tetragonal Zn₂PCl (I4̄2d) by PBEsol+D3(BJ) => conduction-band effective mass 0.18 mₑ
ZrTiVN3 (P3m1) by DFT-PBEsol (remark: doubtful: the cell's symmetry or starting geometry may have kept it from a lower structure) => mean density of states in a window of roughly ±0.4 eV centred on EF 0.540 states/eV per atom
Co2AgCu (R-3m), (11-20) surface, 5.2 Å film by DFT-PBEsol => theoretical E_gap 0.00 eV
orthorhombic CaGe₂O₅ by r2SCANh => theoretical largest spacing between adjacent energy levels near the Fermi level 4.797 eV, theoretical E_gap (HOMO-LUMO) 4.797 eV